| formula | space group | case | functional | result |
|---|---|---|---|---|
| RhPt2Al4 | C2/m | - | SG4 | density of states within about 0.4 eV of the Fermi level 0.178 states/eV per atom |
| In2AlCu2Ni2 | Amm2 | - | hybrid DFT (HSE06) | density of states within about 0.4 eV of the Fermi level 0.264 states/eV per atom |
| RuWB4 | P-6m2 | vanadium-for-tungsten substitution, 1 of 4 replaced | DFT-PBEsol | density of states within about 0.4 eV of the Fermi level 0.332 states/eV per atom |
| SnGe3 | I-42d | gallium-for-tin substitution, 1 of 8 replaced | DFT (r2SCAN) | density of states within about 0.4 eV of the Fermi level 0.128 states/eV per atom |
| W4SrO12 | Im-3m | neutral interstitial oxygen, supercell of 34 atoms | DFT (r2SCAN) | density of states within about 0.4 eV of the Fermi level 0.370 states/eV per atom |
| SrAs3 | C2/m | germanium-for-arsenic substitution (6-fold site), with 8.33% germanium | DFT (LDA) | density of states within about 0.4 eV of the Fermi level 0.186 states/eV per atom |
| Au4Al3 | I4/mmm | neutral H interstitial, 35-atom cell | hybrid DFT (HSE06) | density of states within about 0.4 eV of the Fermi level 0.161 states/eV per atom |
| ScHf4N5 | C2/m | P substituting for N (site 1 of 3), 1 in 15 | DFT-PBEsol | density of states within about 0.4 eV of the Fermi level 0.278 states/eV per atom |
| Ni5Si | Pmmn | - | HSE03 | density of states within about 0.4 eV of the Fermi level 0.323 states/eV per atom; spin polarisation near the Fermi level -32.75 %; largest spin moment on one atom 0.786 μB |
| Sc3ZnO | Pm-3m | neutral Ar interstitial, 40-atom cell | hybrid DFT (HSE06) | density of states within about 0.4 eV of the Fermi level 0.401 states/eV per atom |
| Sc4CN | P2/m | neutral nitrogen vacancy, supercell of 24 atoms | r²SCAN+D3(BJ) | density of states within about 0.4 eV of the Fermi level 0.764 states/eV per atom |
| In3Rh2Hf3 | P31m | neutral antisite rhodium on the hafnium sublattice, supercell of 48 atoms | hybrid DFT (HSE06) | density of states within about 0.4 eV of the Fermi level 0.354 states/eV per atom |